perturbation theory (r2SCAN+U) gives Cs2NiO4 (space group Pnma) (temperature: 600, bands: hse06, carriers: holes, doping: 19) an electronic permittivity, as AMSET was given it of 3.6. perturbation theory (r2SCAN) gives CuAu3Ga2Al2Te8 (space group P2) an electronic permittivity, as AMSET was given it of 12.1.